Calculated properties

Y2PtSi3 (P6/mmm, hexagonal), Cu replacing Pt (Cu_Pt), 1 in 4 by HSE (remark: doubtful: it includes the strain energy of another functional's geometry) => substitution energy E_sub 2.15 eV
hexagonal zirconium(II) oxide (P-62m, hexagonal), B replacing O (B_O), 1 in 18 by GGA-PBEsol => substitution energy E_sub 5.58 eV
dizirconium silicide (Zr2Si) (I4/mcm, tetragonal), Sb replacing Si (Sb_Si), 1 in 8 by r²SCAN => substitution energy E_sub 0.49 eV
ordered YP0.8Sb0.2 (R-3m, rhombohedral), Si replacing P (Si_P) (site 1 of 2), 1 in 12 by BEEF-vdW (remark: doubtful: it includes the strain energy of another functional's geometry) => substitution energy E_sub 2.41 eV
ordered MgZr0.5Ti0.5N2 (P2/m, monoclinic), P replacing N (P_N) (next to 3 Mg, 1 Ti and 2 Zr), 1 in 16 by GGA-PBEsol => substitution energy E_sub 3.48 eV
ordered BeSnP1.5As0.5 (C2, monoclinic), Ga replacing Sn (Ga_Sn), 1 in 8 by PET-MAD-S 1.6 (machine-learned potential) => substitution energy E_sub -0.48 eV
Nb8C3N5 (Amm2), B substituting for C (site 2 of 3), 1 in 6 by r2SCAN+D3(BJ)-ATM => substitution energy E_sub 1.45 eV
NbW3Mo2 (P4/mmm), Hf substituting for W (next to 8 W), 1 in 12 by r²SCAN => substitution energy E_sub 0.02 eV
Cd2ZnSSe2 (Cmc21), Mg substituting for Zn, 1 in 6 by MACE-MPA-0 (machine-learned potential) => substitution energy E_sub -1.16 eV
MgSc2Al9 (P4/mmm), W substituting for Sc, 1 in 8 by r²SCAN => substitution energy E_sub 2.17 eV
Ge2Bi2Te5 (R3m), Cd substituting for Bi (site 2 of 2), 1 in 8 by r2SCAN+rVV10 => substitution energy E_sub -0.32 eV
HfTiSe3Te (P21/m), Bi substituting for Ti, 1 in 4 by PET-OMat-S (machine-learned potential) (remark: doubtful: it includes the strain energy of another functional's geometry) => substitution energy E_sub 2.75 eV
BaLaTi2O6 (P4/mmm, tetragonal), Hf replacing Ba (Hf_Ba), 1 in 4 by r2SCAN+SOC (remark: doubtful: it includes the strain energy of another functional's geometry) => substitution energy E_sub 5.10 eV
LaFeIrSi2 (I-4m2), Ca substituting for La, 1 in 5 by r2SCAN+rVV10+SOC (remark: doubtful: it includes the strain energy of another functional's geometry) => substitution energy E_sub 0.76 eV
Sr3NiIrO6 (R-3c, rhombohedral), Al replacing Ni (Al_Ni), 1 in 4 by r2SCAN+rVV10 => substitution energy E_sub -4.61 eV
ZrPdSi (Pnma, orthorhombic), As replacing Si (As_Si), 1 in 8 by LDA (remark: doubtful: it includes the strain energy of another functional's geometry) => substitution energy E_sub 0.03 eV